DFT results

Q: What does r²SCAN give for Cu4La2AsP3 (space group Amm2, No. 38)?
A: The mass density is 6.657 g/cm3, the mean nearest-neighbour (NN) spacing is 2.516 Å, the lattice parameter a is 5.566 Å, the b-axis length is 5.563 Å, the unit cell dimension c is 11.28 Å and the average bond length from P to its 4 closest atoms is 2.348 Å.

Task: estimate the optB88-vdW result for the neutral H interstitial in AlCu2Ni3 (space group P-3, No. 147) (36-atom cell).
Answer: density of states N(E) averaged over approximately E_F ± 0.4 eV 0.776 states/eV per atom